Crystal	Method	Remark	Density [g/cc]	E [GPa]	Mean cation coordination number	Average distance between bonded atoms [angstrom]	Energy of formation ΔEf [eV/atom]
Al0.46B0.27Mg0.14Si0.13O1.364N0.087 glass	r2SCAN+rVV10	a learned potential made the glass	2.739	109	4.12	1.744	-2.85